We ran r²SCAN on Pb5SnS4Se2 [P-3m1] (+2.4% equibiaxial strain in (11-20)) and found that its lattice constant a is 4.313 Å, its lattice constant c is 21.35 Å, its density is 7.109 g/cm³, its mean distance to the nearest neighbour is 3.003 Å, its shortest distance from Se to its first shell of neighbours is 3.080 Å and its longest distance from Se to its first shell of neighbours is 3.131 Å. We ran r²SCAN on CdGa2O4 [P-42m] and found that its lattice constant a is 4.336 Å, its lattice constant c is 5.230 Å, its density is 5.333 g/cm³, its mean distance to the nearest neighbour is 1.902 Å, its shortest distance from O to its first shell of neighbours is 1.853 Å and its longest distance from O to its first shell of neighbours is 1.853 Å. When CdGa2O4 (spinel, Fd-3m) is measured, the density is 6.62 g/cm³ (X-ray density). When Zr5Mo [C2/m] (+2.4% equibiaxial strain in (001)) is calculated with r²SCAN, the lattice constant a is 11.37 Å, the lattice constant b is 3.495 Å, the lattice constant c is 7.230 Å, the density is 6.830 g/cm³, the mean distance to the nearest neighbour is 2.905 Å and the shortest distance from Zr to its first shell of neighbours is 2.840 Å. When Sc4Au3In [R-3m] (at 1.5 GPa) is calculated with r²SCAN, the lattice constant a is 4.818 Å, the lattice constant c is 23.64 Å, the density is 9.284 g/cm³, the mean distance to the nearest neighbour is 2.872 Å, the shortest distance from In to its first shell of neighbours is 3.001 Å and the longest distance from In to its first shell of neighbours is 3.287 Å. We ran r²SCAN on ordered Hf0.25Zr0.5Ti0.25O2 [Pm] (+1% equibiaxial strain in (001)) and found that its lattice constant a is 6.421 Å, its lattice constant b is 3.998 Å, its lattice constant c is 9.338 Å, its density is 3.718 g/cm³, its mean distance to the nearest neighbour is 1.940 Å and its shortest distance from O to its first shell of neighbours is 1.802 Å. When NbVO5 [P4/nmm] (under 3 GPa) is calculated with HSE, the lattice constant a is 6.704 Å, the lattice constant c is 4.044 Å, the density is 4.091 g/cm³, the mean distance to the nearest neighbour is 1.706 Å, the shortest distance from Nb to its first shell of neighbours is 1.752 Å and the longest distance from Nb to its first shell of neighbours is 1.978 Å. When LaPd4Zn [Cmmm] (-1.5% equibiaxial strain in (100)) is calculated with r²SCAN, the lattice constant a is 5.641 Å, the lattice constant b is 8.615 Å, the lattice constant c is 4.399 Å, the density is 9.787 g/cm³, the mean distance to the nearest neighbour is 2.641 Å and the shortest distance from Zn to its first shell of neighbours is 2.574 Å. When β-HgS is calculated with r²SCAN, the lattice constant a is 5.938 Å, the density is 7.380 g/cm³, the mean distance to the nearest neighbour is 2.571 Å and the mean distance from Hg to its 4 nearest neighbours is 2.571 Å. Experiment gives HgS (F-43m) a = 5.84 Å (β, zincblende, 298 K) and a density of 7.73 g/cm³ (cubic, black, 293 K).